Calculated properties

According to LDA, Mg8Cu2AlZn in P422 has an electronic DOS in a window of about ±0.4 eV centered on the Fermi energy of 0.367 states/eV per atom.
According to HSE06, BAl6Sb6As in R3m has an E_f of -0.1 eV atom⁻¹.
At the PBEsol level, SrCO3 in R3m shows a θ_D^el of 406.6 K.
At the HSE06+D3(BJ) level, HgP2 in P63/mmc shows a volume per atom of 21 Å3/atom.
At the r²SCAN level, AlGaSe5 in I-4 (at 1 GPa) shows a volume per atom of 24 Å3/atom.
At the PBEsol level, Ti4MoAl3 in I4/mmm (remark: without LO-TO splitting) shows a highest phonon wavenumber at q = 0 (without LO–TO splitting) of 349 cm^-1.
According to r²SCAN, TaAsO5 in P4/n has a volume per atom of 12 Å3/atom.
At the PBEsol level, IrPdCuAl in F-43m shows an electronic DOS in a window of about ±0.2 eV centered on the Fermi energy of 0.377 states/eV per atom and a mean Fermi speed of 5.411 10⁵ m/s.
According to r2SCAN+D3(BJ), Al6P2As3Sb in P3m1 has a directional harmonic mean hole mass ⟨1/m_h*⟩⁻¹ of 0.297 mₑ.
According to sX-LDA, B2AsSb in R3m ((0001) plane strained biaxially by +2.4%, remaining dimensions unchanged) has a theoretical bandgap energy of 1.1 eV.
At the mTASK level, WRuIr2 in Ama2 (remark: doubtful) shows an electronic DOS in a window of about ±0.2 eV centered on the Fermi energy of 0.349 states/eV per atom.
According to PBEsol, Ni2AlSi2 in P-3m1 has an electronic DOS in a window of about ±0.2 eV centered on the Fermi energy of 0.282 states/eV per atom, a Hill-averaged shear modulus G_H of 59.08 GPa, an aggregate Young's modulus Y (VRH) of 158.5 GPa, a stiffness matrix element C11 of 253.0 GPa, a stiffness matrix element C12 of 134.5 GPa and a stiffness matrix element C13 of 101.3 GPa.
At the TASK level, Y2ZnSnN4 in Pm shows an effective mass of electrons of 0.18 mₑ.
At the r2SCAN+D4 level, RaP2O6 in P-31m shows an E_f of -2.5 eV atom⁻¹.
According to HSE06, Ge2AlTaO6 in R-3m has an E_f of -2.1 eV atom⁻¹.
At the SevenNet-l3i5 (machine-learned potential) level, Ta4Mo3 in P6/mmm shows a bulk elastic modulus of 230 GPa.